Simulation summary

MGGAC gives monoclinic silica (SiO2) (P2_1) a calculated band-gap energy of 6.81 eV. In the lab, SiO2 (phase not stated) shows a band gap of 9.1 eV (298 K).
DFT (LDA) predicts that triclinic C11H24Cl6Ga2Te2 (P-1) has a calculated band-gap energy of 3.78 eV.
PBEsol+DMFT gives cubic Bi1 Fe1 O6 Pb2 (Fm-3m) (using the Ba2FeBiO6 cell parameters) a calculated band-gap energy of 0.00 eV.
DFT-r2SCAN gives tetragonal Hg2 S4 Si1 (I-42m) a calculated band-gap energy of 1.48 eV.
DFT-PBEsol predicts that a 2D form of GST124 (GeSb2Te4) (+2% uniaxial strain along the shortest lattice vector) has a calculated band-gap energy of 0.22 eV.
HSE06+D3(BJ) predicts that trigonal ordered HfS0.5Se1.25Te0.25 (P3m1) has a calculated band-gap energy of 0.00 eV.
DFT-HSE06 predicts that orthorhombic Cu1 La2 Ni1 (Amm2) (+6.75% [100]/[001] shear strain) has a calculated band-gap energy of 0.00 eV.
DFT-HSE06 predicts that tetragonal Cu2 O2 Sr1 (I4_1/amd) (+1% isotropic strain within the (110) plane) has a calculated band-gap energy of 3.19 eV. As measured, unstrained Cu2 O2 Sr1 (tetragonal, I41/amd) has a band gap of 3.3 eV (direct).
DFT-HSE06 predicts that orthorhombic ordered Ba0.5Sr1.5Mg2Bi2S (Amm2) has a calculated band-gap energy of 0.50 eV.
DFT (LDA) predicts that tetragonal Cu2 Se4 Sn1 Sr1 (I-42m) has a calculated band-gap energy of 0.00 eV.
DFT-HSE06 gives Ag5Al6 (Immm) (on the lattice of Ir5Al6) a calculated band-gap energy of 0.00 eV.
DFT-r2SCAN gives monoclinic Ge3 Se2 Te1 (P2/m) a calculated band-gap energy of 0.00 eV.
PBEsol+DMFT predicts that orthorhombic As2 Co1 Rh1 (Pmn2_1) has a calculated band-gap energy of 0.00 eV.
HISS+SOC gives tetragonal Ca1 Co2 Ga2 (I4/mmm) (remark: doubtful: it relaxed to a cell whose proportions differ from the given one's by over 8%) a calculated band-gap energy of 0.00 eV.
HSE12 predicts that orthorhombic C1 Lu3 P1 (Cmcm) (using the Sc3CP cell parameters) has a calculated band-gap energy of 0.00 eV.
DFT-HSE06 gives trigonal As1 Ba1 Bi1 O6 (P312) a calculated band-gap energy of 3.33 eV.
DFT-HSE06 gives cubic tribarium tungstate (Ba3WO6) (Fm-3m) a calculated band-gap energy of 4.10 eV.
DFT-HSE06 gives monoclinic Be1 P1 Pb1 Sb1 (Cc) (using the BeSnPSb cell parameters) a calculated band-gap energy of 0.00 eV.
DFT-HSE06 predicts that Ba2ZnAl (Imm2) has a calculated band-gap energy of 0.00 eV.
DFT-HSE06 predicts that monoclinic ordered PbHf0.25Zr0.75S3 (Pm) has a calculated band-gap energy of 2.08 eV.
DFT-HSE06 predicts that monoclinic Be3 Cd5 S7 Te1 (Cm) has a calculated band-gap energy of 2.36 eV.
DFT (LDA) gives monoclinic Ga4 O12 Sc1 Y3 (Pm) (using the Y3ScAl4O12 cell parameters) a calculated band-gap energy of 4.82 eV.
DFT (LDA) gives Li2ZnGeS4 (Ama2) a calculated band-gap energy of 2.29 eV. Experimentally, Li2ZnGeS4 (α, orthorhombic) has a band gap of 4.07 eV.
DFT-HSE06 gives cubic Ag1 Ba1 Co1 H6 (F-43m) (using the NaBaCoH6 cell parameters) a calculated band-gap energy of 4.28 eV.
PBE0@PBE predicts that cubic double perovskite Sr2AlSbO6 has a calculated band-gap energy of 4.77 eV.
DFT-HSE06 gives BaNiF6 (R-3m) a calculated band-gap energy of 3.82 eV.
OFR2 predicts that trigonal Hf2 S2 Se4 Sn1 (P3m1) (using the SnPt2S2Se4 cell parameters) has a calculated band-gap energy of 0.23 eV.
DFT-PBEsol gives Zr2MnIr2CuAl2 (P-4m2) a calculated band-gap energy of 0.00 eV.
DFT-PBEsol predicts that orthorhombic ordered PbSnS1.5Te0.5 (Pmm2) (-3.6% [100] uniaxial strain) has a calculated band-gap energy of 0.00 eV.
DFT-HSE06 predicts that orthorhombic As1 O8 Sc2 V1 (Amm2) ((001) biaxial strain, ε∥ = +2.25%, ε⊥ = 0) has a calculated band-gap energy of 4.93 eV.
r2SCAN+SOC predicts that hexagonal P3 Sc7 (P6_3mc) has a calculated band-gap energy of 0.00 eV.
WC gives tetragonal ordered Mg0.25Hg0.5Zn0.25Te (P-4m2) (+0.5% [001] uniaxial strain) a calculated band-gap energy of 0.44 eV.